{"formula": "Al₄Co₃Cu", "sg": "P4/mmm, #123", "xc": "HSE06 hybrid DFT", "remark": "doubtful: it includes the strain energy of another functional's geometry", "formation energy [eV per atom]": -0.39}
{"formula": "HgRb₆S₄", "sg": "P6₃mc, #186", "case": "Hg-site Au (AuHg), 1 of 4 replaced", "xc": "DFT-LDA", "theoretical widest gap near the Fermi level [eV]": 0.946, "theoretical gap between filled and empty levels [eV]": 0.000}
{"formula": "V4MoCr3", "sg": "Pmmm", "xc": "r2SCAN meta-GGA", "density of states within about 0.4 eV of the Fermi level [states/eV per atom]": 0.959}
{"formula": "Ca2Pd2Bi", "sg": "C2/c", "case": "(010) surface, 5.6 Å film", "xc": "DFT (PBEsol)", "work function [eV]": 3.57}
{"formula": "(110) Ga₂SnTe surface", "sg": "I-42d, #122", "case": "thickness t = 8.7 Å", "xc": "HISS+SOC", "remark": "doubtful: it includes the strain energy of another functional's geometry", "surface energy [J/m²]": 0.53}
{"formula": "cubic titanium trifluoride", "case": "Ti-site Co (CoTi), 1 of 8 replaced", "xc": "DFT (PBEsol)", "density of states within about 0.4 eV of the Fermi level [states/eV per atom]": 0.546, "spin polarisation near the Fermi level [%]": 43.00, "net spin moment of the cell [μB]": 7.728, "largest spin moment on one atom [μB]": 2.404}
{"formula": "Ir₂MgY₃", "sg": "P4/mmm, #123", "xc": "DFT (PBEsol)", "bulk modulus [GPa]": 77}
{"formula": "Mg3BeC2", "sg": "Pn-3m", "xc": "r2SCAN meta-GGA", "volume [Å³ per atom]": 11.8}